Bi₄Se₃(0001) (R3̄m) on germanium dioxide (100) (P4₂/mnm) | r2SCAN+rVV10 (remark: this method failed a lab check: work of separation) | work of separation: 0.323 J/m²
magnesium(0001) (P6₃/mmc) on Zr₃Ge(110) (P4₂/n) | r2SCAN+rVV10 | work of separation: 2.22 J/m² | shortest distance across: 3.01 Å | contact potential: 0.136 eV
gold(111) (Fm3̄m) on SrMg₂Bi₂(0001) (P3̄m1) | r2SCAN+rVV10 (remark: this method failed a lab check: work of separation) | work of separation: 1.39 J/m²
HfSiS(001) (P4/nmm) on NbRu(101) (P4/mmm) | r2SCAN+rVV10 | work of separation: 1.98 J/m² | shortest distance across: 2.40 Å | contact potential: 0.214 eV
P63/mmc MoS2(0001) on F-43m InP(111)B | r2SCAN+rVV10 | work of separation: 0.240 J/m² | shortest distance across: 3.28 Å | interface dipole: -0.0948 eV
ditantalum nitride (0001) (P3̄1m) on boron nitride (0001) (P6₃/mmc) | r2SCAN+rVV10 (remark: this method failed a lab check: work of separation) | work of separation: 0.739 J/m²
copper(111) (Fm3̄m) on osmium(0001) (P6₃/mmc) | r2SCAN+rVV10 | work of separation: 4.21 J/m² | shortest distance across: 2.50 Å | contact potential: -0.348 eV
Pnma SrRuO3(010) on Fm-3m Pt(100) | r2SCAN+rVV10 | work of separation: 2.51 J/m² | shortest distance across: 2.01 Å | contact potential: -1.03 eV
alumina(011̄2) (R3̄c) on aluminum nitride (101̄0) (P6₃mc) | r2SCAN+rVV10 | work of separation: 1.60 J/m² | shortest distance across: 1.85 Å | interface dipole: -0.115 eV
gallium antimonide (110) (F4̄3m) on SrGd₂O₄(001) (Pnma) | r2SCAN+rVV10 | work of separation: 0.710 J/m² | shortest distance across: 1.91 Å | interface dipole: 1.26 eV
lanthanum(0001) (P6₃/mmc) on hafnium(0001) (P6₃/mmc) | r2SCAN+rVV10 | work of separation: 2.52 J/m² | shortest distance across: 3.18 Å | contact potential: -1.17 eV
aluminum(100) (Fm3̄m) on potassium tantalate (100) (Pm3̄m) | r2SCAN+rVV10 (remark: this method failed a lab check: work of separation) | work of separation: 0.601 J/m²
lutetium orthovanadate (100) (I4₁/amd) on scandium vanadate (100) (I4₁/amd) | r2SCAN+rVV10 | work of separation: 1.67 J/m² | shortest distance across: 2.14 Å | interface dipole: -0.155 eV
magnesium sulfide (100) (Fm3̄m) on copper(I) chloride (100) (F4̄3m), lattice match 2 | r2SCAN+rVV10 | work of separation: 0.777 J/m² | shortest distance across: 2.23 Å | interface dipole: -0.394 eV
alumina(011̄2) (R3̄c) on lead telluride (110) (Fm3̄m), lattice match 3 | r2SCAN+rVV10 | work of separation: 0.594 J/m² | shortest distance across: 2.57 Å | interface dipole: 0.244 eV
P-6m2 MoP(10-10) on P63mc AlN(10-10) | r2SCAN+rVV10 (remark: this method failed a lab check: work of separation) | work of separation: 1.70 J/m²